| Compound | System | Functional | Remark | ΔEB(O 1s) with respect to the pristine-film O average [eV] |
|---|---|---|---|---|
| amorphous InGaZnO4 | O atom (of a hydroxyl; neighbours Zn at 2.06 Å (which has 4 O), Zn at 2.07 Å (4 O), In at 2.24 Å (6 O); H at 0.969 Å; 0.97 Å from the defect) at interstitial H (charge -1; as a hydroxyl; nearest metals Zn at 2.6 Å, Zn at 2.7 Å, In at 2.7 Å, In at 2.9 Å and Zn at 3.4 Å) | LAK ΔSCF on r²SCAN geometries | a learned potential made the glass; it may ionize in a larger cell; metals trap two of the electrons, and in HSE06 such forms are almost never as stable as charge +1; without the cell's charged background, about 0.2 eV higher per unit of positive charge | 2.02 |